optB88-vdW//rev-vdW-DF2 run on the reaction CH3Cl* → CH3* + Cl* on Rh(100) (remark: not checked against measurements) finished: reaction energy (each species adsorbed separately) = -1.41 eV
optB88-vdW//rev-vdW-DF2 run on dissociation step N2H4(ad) → 2 NH2(ad) on Ir(111) initially covered with 3.1 × 10¹⁴ acac per cm², 1.61 nm² cell, acac: acetylacetonate (remark: not checked against measurements; the layer rearranges into a higher form than its reference, and a lower one may exist; the layer rearranges into a lower form than its reference; the layer has a lower arrangement that the search missed; the search may have missed a lower arrangement of the layer) finished: reaction energy (each species adsorbed separately) = 0.03 eV